Computed values

* AgCu3F7 in P-1: r²SCAN electron effective mass 8.50 electron masses
* Ga₂Rh₄CrSc in P4/mmm: r²SCAN magnetic moment 0.0 μB per atom
* PtNiCoTi in Pmmm: r²SCAN site moments (Ti) -0.41 μB, site moments (Co) 1.23 μB, site moments (Ni) 0.28 μB, site moments (Pt) 0.09 μB
* NpCs₂I₄Cl₂ in C2/m: r2SCAN+rVV10 energy above hull 17 meV/atom, cohesive energy 3.44 eV/atom, density 4.86 g/cm³, formation energy with spin-orbit coupling -1.777 eV/atom